Computed values

Q: What does r2SCAN+rVV10 give for barium lanthanum selenide (BaLa2Se4) (Cmcm)?
A: The energy separation between the two highest valence bands is 0.05 eV.

Q: What does r2SCAN+rVV10 shifted to the HSE06 gap give for barium lanthanum indium selenide (BaLa2In2Se7) (Pbam)?
A: The refractive index along the a axis at 589 nm is 3.04, the refractive index nb at 589 nm is 3.12 and the index of refraction for c-polarized light (589 nm) is 3.08.

Task: estimate the r²SCAN result for K3Cr(O2)4 (I-42m).
Answer: electron eff. mass (ab plane) 11 m₀ and electron effective mass along the c axis 20 m₀

Q: What does r2SCAN shifted to the HSE06 gap give for Ca2Mn2O2SeS (Cm)?
A: The absorption threshold for vertical transitions at α = 1 μm⁻¹ is 3.49 eV, the calculated blueshift of the absorption onset from the bandgap is 0.13 eV, the absorption threshold for vertical transitions at α = 10 μm⁻¹ is 3.80 eV, the direct absorption coefficient at 589 nm is 0.00 per μm and the ideal solar conversion efficiency of a 0.5 micron thick PV cell without phonon-assisted absorption is 1.3 %.